First-principles data

| compound | system | functional | remark | result |
|---|---|---|---|---|
| Mg incorporated on the Si sublattice where Si-terminated CoSi2(111) meets β-Si3N4(0001) in a coincidence lattice | Si-site substitutional solute 2.3 Å off the interface plane, 1 solute per 0.49 nm², 4:1 surface-cell ratio, 0° in-plane rotation, Si3N4 under -1.2% and -1.2% strain | r2SCAN | not checked against measurements; an idealized interface, with no sites tried inside the Si3N4; depends on the coverage, as the cell is narrow | segregation energy from substitutional solution in the CoSi2 bulk (negative when the solute is bound) -0.26 eV |
| C substituting for Si at the coincidence interface of Si-terminated CoSi2(111) with two sheets of graphene | solute density one per 1.10 nm², 3:7 coincidence cell, 10.9° rotation, graphene strained by 0.1% and 0.1% | rev-vdW-DF2 | not checked against measurements; an idealized interface, with no sites tried inside the graphene | min E_seg vs. substitutional solute in bulk CoSi2 (E_seg < 0: segregation favored) -0.56 eV |
| substitutional Cl on the Si site at the Si-terminated CoSi2(111)/Ta-terminated WC-type TaN(0001) coincidence interface | Si-site substitutional solute 2.4 Å off the interface plane, 1 solute per 0.86 nm², 7:12 surface-cell ratio, 10.9° in-plane rotation, TaN under -2.2% and -2.2% strain | r2SCAN | not checked against measurements; an idealized interface, with no sites tried inside the TaN | segregation energy from substitutional solution in the CoSi2 bulk (negative when the solute is bound) -0.19 eV |
| S substituting for Co at the coincidence interface of Si-terminated CoSi2(111) with Si-terminated 3C-SiC(111) | substituting at the most open Co lattice site, areal density one solute per 1.10 nm², 9:13 cell matching, rotation angle 13.9°, SiC in-plane strains of 1.5% and 1.5% | r2SCAN | not checked against measurements; an idealized interface, with no sites tried inside the SiC | segregation energy from substitutional solution in the CoSi2 bulk (negative when the solute is bound) 0.16 eV |